Calculated properties

Crystal & Symmetry & Theory & Formation energy [eV/atom] \\
\hline
hafnium oxysulfide (HfOS) & R-3m & r2SCAN+rVV10 & -2.78 \\